r2SCAN meta-GGA predicts that cubic Fr2SiF6 in No. 225 has a calculated bandgap of 7.50 eV.
r2SCAN+rVV10 gives monoclinic C4H10N8O8 in No. 14 a calculated bandgap of 3.65 eV.
r2SCAN meta-GGA gives HfNiPtCu in I-4m2 a calculated bandgap of 0.00 eV.
HSE06 hybrid DFT predicts that FrPbF5 in Imma has a calculated bandgap of 4.63 eV.
HSE06 hybrid DFT predicts that monoclinic ZnTiAs2O6 in No. 8 has a calculated bandgap of 4.15 eV.
r2SCAN meta-GGA gives monoclinic Li3RhNp2Se6 in No. 12 a calculated bandgap of 0.24 eV.
r2SCAN meta-GGA predicts that triclinic Ni4CuZn7 in No. 2 has a calculated bandgap of 0.00 eV.
HSE06 hybrid DFT predicts that orthorhombic BaCa2WN4 in No. 31 has a calculated bandgap of 3.56 eV.